First-principles data

tetragonal PbGeZn2O4 (space group P4mm), 1 + 1 superlattice by rev-vdW-DF2 (remark: doubtful) => direction-averaged hole mass mh (harmonic mean) 0.861 m₀
tetragonal Fe4PdPtNi2 (space group P4/mmm), 1 + 1 superlattice by PET-OMat-S (machine-learned potential) => G_VRH 85.76 GPa, aggregate Young's modulus Y (VRH) 218.6 GPa, elastic stiffness constant C11 211.5 GPa, elastic stiffness constant C12 128.3 GPa, elastic stiffness constant C13 125.1 GPa, elastic stiffness constant C33 286.1 GPa
CoO2, nanosheet, two layers, parallel, O over Co by rev-vdW-DF2 => near-Fermi-level density of states (DOS, window half-width ≈ 0.2 eV) 0.820 states/eV per atom, spin polarisation of the electronic states near the Fermi level -62.53 %, highest spin moment of any atom 0.690 μ_B, bilayer binding energy 0.298 J/m2
hexagonal TaNbPb2S4 (space group P-6m2), 1 + 1 superlattice by PBEsol => atomic volume 21 Å³/atom